Computed values

According to transition-state theory on HSE06-D3(BJ)//r2SCAN+rVV10, the reaction [C5H7O2]* + Ru(dmpd)2 → dmpd* + [C5H7O2]Ru(dmpd) (Ru(dmpd)2 = bis(2,4-dimethylpentadienyl)ruthenium) at a full inhibitor layer of acetylacetone (enol) (bound by Hacac + NH2* → C5H7O2* + NH3; 3.4 per nm²) on amorphous Si3N4 with 4.3 NH2 and 4.3 NH per nm² (1.16 nm² cell, gas at 10 Pa) (remark: not checked against measurements; from a constrained structure, not a true saddle; its edge-sharing tetrahedra may be unusually reactive; one patch of a glass that a learned potential made; the slab has a lower form; with estimated vibrations) has an Arrhenius activation energy E_a with the adsorbed state as initial state, T = 250 °C of 8.14 eV, a log10 k_fwd (k_fwd in s⁻¹, adsorbed reactant) at 250 °C of -65.5 and a log10 of the reaction probability per impingement at T = 250 °C of -78.6.